According to r²SCAN, CoGaAl2 in Cm, #8 has a formation enthalpy of -0.31 eV/atom.

According to r2SCAN+U, Ca2MnTc3O9 in Pnma has a G of 87 GPa and a Young's modulus E of 228 GPa.

At the r2SCAN+rVV10 level, Cs10MnGa9O20(OH)4 in P1, #1 shows a G of 17 GPa and a Young's modulus E of 46 GPa.

According to r²SCAN, V2FeH6 in I4/mmm, #139 has a maximum on-site magnetic moment of 2.15 μ_B, a net magnetization of 0.00 T, a magnitude of the spin polarization at the Fermi level of 0.00 % and an E(lowest non-FM order) − E(FM) of -61 meV per magnetic atom.